First-principles data

r²SCAN run on gallium zinc oxide (amorphous, 1 Ga per 2 Zn), Zn atom (bonded to 4 O; 3.65 Å from the defect) at an O vacancy holding one H (charge +1; as H on metal; the missing O was bonded to 1 Ga and 2 Zn; nearest metals Ga at 1.8 Å, Zn at 1.9 Å, Zn at 2.4 Å, Zn at 3.3 Å and Zn at 3.4 Å) (remark: such values missed their lab check; a learned potential made the glass; the sign means little, as η is near 1) finished: zinc-67 quadrupolar coupling C_Q = 23.6 MHz, quadrupolar asymmetry parameter η_Q = 0.91
DD-r2SCAN run on diamond-cubic germanium, S_Ge–v_Ge pair, global-minimum configuration found for each charge state finished: relaxation volume (charge state -1, electron reservoir at the VBM) = -16.3 Å^3, defect relaxation volume in charge state -1 at E_F = E_CBM = -24.0 Å^3, lower bound over defect orientations of the formation energy change per unit tensile biaxial strain in the (001) plane, charge -1, Fermi level at VBM = 75 meV/%, maximum dE_f/dε over defect orientations for biaxial tensile strain in the (001) plane, q = -1, E_F at the VBM = 142 meV/%, lowest slope of formation energy vs. tensile strain among defect orientations, uniaxial stress along [110], charge -1, Fermi level at the valence band maximum = 9 meV/%, max. dE_f/dε over orientations (uniaxial stress ∥ [110], tensile ε > 0, q = -1, E_F = E_VBM) = 131 meV/%
r2SCAN+rVV10 run on a shorted capacitor of tetragonal (P4mm) BaTiO3 (001) between Pt(001) electrodes, 17 cation planes thick, ending in TiO2, fcc Pt strained to fit the film, abrupt single-domain model, with Hf in place of all the outermost cations at its top interface, polarized toward the top interface, reached by spontaneous reversal from the opposite polarity, planes counted from the interface that the polarization points away from (remark: not checked against measurements) finished: out-of-plane component of the cation–anion relative polar displacement for cation layer 1 = 0.06 Å, out-of-plane component of the cation–anion relative polar displacement for cation layer 2 = 0.14 Å, out-of-plane component of the cation–anion relative polar displacement for cation layer 3 = 0.15 Å, out-of-plane component of the cation–anion relative polar displacement for cation layer 4 = 0.14 Å, out-of-plane component of the cation–anion relative polar displacement for cation layer 5 = 0.15 Å, out-of-plane component of the cation–anion relative polar displacement for cation layer 6 = 0.14 Å
HSE06-D3(BJ)//r2SCAN+rVV10 run on AlF3/α-AlF3(01-12) with one AlF3 unit added, reaction Al(acnac)2* + F* + Hacnac(g) → Al(acnac)3* + HF(g) (acnac = 4-iminopent-2-en-2-olate) at the added Al atom (originally bonded to 5 F), surface unit cell of 1.92 nm² (remark: not checked against measurements; a state may be metastable; crowded by its periodic images) finished: ΔE_rxn for the ligand-uptake step = -0.27 eV
r2SCAN+rVV10 run on vitreous ZnSnO3, reaction Zn-O + NH3 → Zn-NH2 + H-O of one molecule with one Zn-O bond, for one 2.01 Å bond chosen for a low-energy transition state, attacked Zn bonded to 4 O, leaving O bonded to 2 Sn and 1 Zn at 98° and 132° to that bond (remark: barely checked against measurements; a learned potential made the glass; other bonds change too; probably about 0.2 eV too low, to judge by coupled cluster on molecules; the search is unsure in glasses with a metal; the energy may include a settling of the glass; a higher saddle may lie on the way) finished: E(TS) − E(free molecule) − E(empty glass) = 0.67 eV
RPBE//rev-vdW-DF2 run on the reaction CH3OH* → CH3O* + H* on Rh(111) precovered with 1.9 acac per nm², 1.57 nm² cell, acac: acetylacetonate (remark: the barrier may be too high, as the path starts above the reactants' lowest state; any barrier to entering the layer is left out) finished: TS energy vs. gas-phase reactant = 1.21 eV
r²SCAN run on amorphous mixed oxide of indium, gallium and zinc in the atomic proportions 4:2:3, O atom (neighbours Ga at 1.88 Å (which has 4 O), Ga at 1.91 Å (4 O), In at 2.19 Å (4 O); 2.44 Å from the defect) at an O vacancy holding one H (charge 0; as H on metal; the missing O was bonded to 3 In; nearest metals In at 2.1 Å, In at 2.2 Å, In at 2.3 Å, Ga at 3.0 Å and Zn at 3.4 Å) (remark: not checked against measurements; a learned potential made the glass; it may ionize in a larger cell; this form is never the stable one in HSE06) finished: isotropic component of the ¹⁷O hyperfine tensor = -100 MHz, smallest-magnitude principal value of the ¹⁷O hyperfine tensor = -90.0 MHz, principal ¹⁷O hyperfine coupling constant of intermediate magnitude = -91.0 MHz, principal ¹⁷O HFCC (largest in magnitude) = -118 MHz
HSE06 on r2SCAN geometries run on gallium zinc oxide (amorphous, 1 Ga per 1 Zn), Zn atom (bonded to 4 O; 3.79 Å from the defect) at interstitial H (charge +1; as a hydroxyl; nearest metals Zn at 2.2 Å, Ga at 2.3 Å, Zn at 2.4 Å, Zn at 2.6 Å and Ga at 2.6 Å) (remark: such values missed their lab check; a learned potential made the glass) finished: zinc-67 quadrupolar coupling C_Q = 14.0 MHz
PBEsol run on single Co atom adsorbed on monolayer MoTe2, adsorbed without reacting with the surface (remark: the same calculation in r2SCAN+rVV10 missed its lab check; an atom lies within the surface) finished: binding energy relative to the free atom (positive = bound) = 4.53 eV
HSE06 run on α-Al2O3 in R-3c, Mg on Al's site next to N on O's site, charge -1, spin 1/2, about C1 symmetry, nucleus: N with 3 Al at 1.86 to 1.96 Å and 1 Mg at 2.18 Å, part of the defect and with the most spin finished: isotropic hyperfine parameter A_iso of ¹⁴N = 19.3 MHz, dipolar hyperfine coupling T of ¹⁴N (A∥ = A_iso + 2T) = 39.0 MHz, ¹⁴N quadrupole coupling constant e²qQ/h = 6.28 MHz, electric field gradient asymmetry parameter = 0.15, integrated spin magnetization in the atom's Voronoi volume = 0.840 electrons, s-orbital spin population in the atom's PAW sphere = 0.018 electrons
HSE06 on r2SCAN geometries run on indium gallium oxide (amorphous, 1 In per 2 Ga), O atom (bonded to 4 In; 3.37 Å from the defect) at an O vacancy holding one H (charge -1; as H on metal; the missing O was bonded to 2 Ga; nearest metals Ga at 1.4 Å, Ga at 1.7 Å, Ga at 2.6 Å, In at 2.9 Å and In at 3.5 Å) (remark: such values missed their lab check; a learned potential made the glass; metals trap two of the electrons, and in HSE06 such forms are almost never as stable as charge +1) finished: NQCC C_Q for ¹⁷O = -3.19 MHz
r2SCAN+rVV10 run on hydroxylated monoclinic-phase HfO2 (-111), OH site density 2.3 per nm² terminal plus 2.3 per nm² bridging, reaction O-H* + O-Zr(C5H5)(NMe2)2* → (O)2Zr(C5H5)(NMe2)* + HNMe2 (later ligand exchange; following O-H* + ZrCp(NMe2)3 → O-Zr(C5H5)(NMe2)2* + HNMe2; the grafted Zr is bonded to two O of the surface), surface cell area 1.31 nm² finished: zero-point energy correction to the activation energy = -0.15 eV, ZPE(separated products) − ZPE(initial state) = -0.06 eV
G₀W₀@r2SCAN + r2SCAN+rVV10 relaxation energies run on zincblende zinc telluride, Pt_i defect (remark: a lower state may be missing; spin-orbit coupling matters here, and is left out; less sure for a partly filled d or f shell; not converged with the cell's size; not checked against measurements) finished: transition level ε(+1/0) measured from the VBM = 0.30 eV
r2SCAN+rVV10 run on (In, Gd) co-doped layered hexagonal AlN with 4.17% In and 4.17% Gd on the cation sites, layers held flat, unstressed, disorder represented by a single Al44In2Gd2N48 quasirandom cell finished: effective coordination number (ECN) of Al = 4.5, average bond length of Al = 1.951 Å, effective coordination number (ECN) of In = 4.9, average bond length of In = 2.150 Å, effective coordination number (ECN) of Gd = 4.9, average bond length of Gd = 2.224 Å
r2SCAN ΔSCF run on W(001)/o-Hf0.5Zr0.5O2/W(001) capacitor, O atom (bonded to 2 Zr at 2.17 to 2.28 Å, 1 Hf at 2.21 Å and 1 La at 2.54 Å; bonded to the added La; 4.0 Å into the orthorhombic Hf0.5Zr0.5O2 from the electrode's outer plane that the polarization points towards) at La on Hf's site (2.4 Å into the orthorhombic Hf0.5Zr0.5O2 from the electrode's outer plane that the polarization points towards) in a stack (remark: atoms' shifts narrowly missed their lab check; one small model of the interface; the shift's zero is unsure by a few tenths of an eV) finished: O 1s core-level shift from the average 3–5.5 Å-from-metal line of undefected orthorhombic Hf0.5Zr0.5O2 = -0.20 eV
r²SCAN run on amorphous In-Ga-Zn oxide (In:Ga:Zn = 2:3:1), In atom (bonded to 5 O; to 6 O without the defect; 2.55 Å from the defect) at an O vacancy holding one H (charge +1; as H on metal; the missing O was bonded to 2 In and 1 Ga; nearest metals Ga at 1.9 Å, In at 1.9 Å, In at 2.5 Å, Ga at 2.9 Å and Zn at 3.0 Å) (remark: not checked against measurements; a learned potential made the glass; without the cell's charged background, about 0.2 eV higher per unit of positive charge; with the core hole its sign may differ) finished: initial-state chemical shift of the In 1s binding energy from its mean in the defect-free film = 0.18 eV, In 1s binding energy shift without final-state effects, relative to the same atom in the absence of the defect = 0.36 eV